Crystal  System  Theory  Remark  Transition level above valence band of 4H-SiC (+2/+1) [eV]
O_C + H near the SiO2/4H-SiC interface on the (11-20) face  2.5 Å into the 4H-SiC from interface 1  HISS  one site in one model; includes a wider rearrangement of the stack; the same calculation in HSE06 missed its lab check  0.12